Computed values

Task: estimate the r²SCAN+rVV10 result for tetragonal thorium oxytelluride (P4/nmm) (remark: no self-trapped carrier was found).
Answer: self-trapping energy of the electron polaron 0.00 eV and self-trapping energy E_ST of an electron polaron on a metal or metalloid atom 0.00 eV

Q: What does DFT-r2SCAN give for Sn7SiO16 (Immm) (remark: no self-trapped carrier was found)?
A: The self-trapping energy of the electron polaron is 0.00 eV and the self-trapping energy E_ST of an electron polaron on a metal or metalloid atom is 0.00 eV.

Task: estimate the DFT-r2SCAN result for LiNbO2 (P63/mmc) (remark: no self-trapped carrier was found).
Answer: self-trapping energy of the electron polaron 0.00 eV

Q: What does DFT-r2SCAN give for monoclinic Mg₂Te₃O₈ (C2/c)?
A: The self-trapping energy of the electron polaron is 1.11 eV, the self-trapped electron level depth is 3.04 eV and the self-trapping energy E_ST of an electron polaron on a metal or metalloid atom is 1.11 eV.

Task: estimate the DFT-r2SCAN result for hexagonal ErGaO₃ (remark: no self-trapped carrier was found).
Answer: self-trapping energy of the electron polaron 0.00 eV

Q: What does DFT-r2SCAN give for Lu3TaO7 (C2221)?
A: The self-trapping energy of the electron polaron is 1.01 eV and the self-trapped electron level depth is 2.40 eV.

Task: estimate the DFT-r2SCAN result for cubic dysprosium stannate (Fd-3m) (remark: no self-trapped carrier was found).
Answer: self-trapping energy of the electron polaron 0.00 eV

Q: What does DFT-r2SCAN give for monoclinic Sr₂Ca(BO₃)₂ (C2/c)?
A: The self-trapping energy of the electron polaron is 0.42 eV, the self-trapped electron level depth is 2.47 eV and the depth of the self-trapped electron level on B is 2.47 eV.